formula	case	method	remark	lower bound on the uptake rate on Cu(111) relative to that on HfO<sub>2</sub> at 150 °C, as log10	log10(uptake rate on Cu(111) / uptake rate on HfO<sub>2</sub>) at 150 °C, upper limit
Cu(111) (clean) vs. a-HfO<sub>2</sub> (6.7 OH nm⁻²)	initial uptake of methoxo(methyl)bis(methylcyclopentadienyl)hafnium after the inhibitor trimethoxy(propyl)silane (100 Pa; a layer with a one-molecule gap in each cell wherever it stays), p<sub>precursor</sub> = 10 Pa	transition-state theory on optB88-vdW//r2SCAN+rVV10 (no better than guessing on published processes)	r2SCAN+rVV10 missed its lab check on sticking probabilities; first steps on ideal surfaces, not a film's selectivity; one patch of a glass that a learned potential made; the limits are for a further step that takes 1 s or no time; this approach missed its lab check on selectivity	-10.3	10.9